PBEsol on HSE06 geometries predicts that Mn incorporated on the Ga sublattice in beta-Ga2O3 in C2/m (charge +1, spin 3/2, on the Ga site with 6 O at a mean 2.00 Å, about Cs symmetry, nucleus: Ga with 6 O at 1.92 to 2.13 Å, 3.06 Å from the atom with the most spin, mean of 2 alike) (remark: the isotropic part lacks core polarization) has a ⁶⁹Ga isotropic hyperfine coupling of 24.5 MHz and an anisotropic part (A∥ − a_iso)/2 of the ⁶⁹Ga hyperfine interaction of 1.32 MHz.